Calculated properties

DFT (PBEsol) gives Pb2ZrRuO6 [Amm2] an E_form of -1.73 eV/atom.

PBE+D3 predicts that In6AlSb7 [Cm, #8] (remark: doubtful: it includes the strain energy of another functional's geometry) has an E_form of -0.13 eV/atom.

DFT (LDA) gives ZrNbN2 [I41/amd, #141] an E_form of -1.80 eV/atom.

DFT (PBE) gives SrNi2P3 [P21/c] an E_form of -0.68 eV/atom.